Simulation summary

Task: estimate the r2SCAN result for NbMn2B4 [Immm].
Answer: calculated band gap Eg 0.00 eV

Task: estimate the HSE06 result for Sc₂O₂S [P6₃/mmc].
Answer: calculated band gap Eg 3.18 eV

Q: What does r2SCAN+rVV10 give for sodium barium antimonide (Na₄BaSb₂) [R3̄m]?
A: The calculated band gap Eg is 1.37 eV.

Task: estimate the HSE06 result for rubidium copper tantalum selenide (Rb₂CuTaSe₄) [Fddd].
Answer: calculated band gap Eg 2.92 eV